1. AlPtSc (Pnma, orthorhombic): DFT (PBEsol) net magnetization 0.00 μB per atom
2. RhTeCl (P3m1, trigonal): r2SCAN+rVV10 net magnetization 0.00 μB per atom
3. Rh2CuO4 (I4_1/amd, tetragonal): DFT (r2SCAN) net magnetization 0.14 μB per atom
4. (C4H6O4)(HCl)2 (P-1): r2SCAN+D4 net magnetization 0.00 μB per atom
5. AuLuO2 (P6_3/mmc, hexagonal): r2SCANh net magnetization 0.00 μB per atom
6. CaCuP (F-43m): DFT (r2SCAN) net magnetization 0.00 μB per atom
7. Ni4Co5V3 (C2/m, monoclinic): DFT (r2SCAN) net magnetization 0.26 μB per atom
8. Y2MnO4 (Pbam): DFT (r2SCAN) net magnetization 0.00 μB per atom
9. AlNaPCl7 (R3, rhombohedral): DFT (PBE) net magnetization 0.00 μB per atom
10. AsSeI (C2/m, monoclinic): DFT (r2SCAN) net magnetization 0.00 μB per atom
11. AgRbSiP2 (Cccm, orthorhombic): DFT (r2SCAN) net magnetization 0.00 μB per atom
12. RuMnLa2O6 (P2_1/c, monoclinic): DFT (r2SCAN) (remark: the magnetic order is undecided) net magnetization 0.30 μB per atom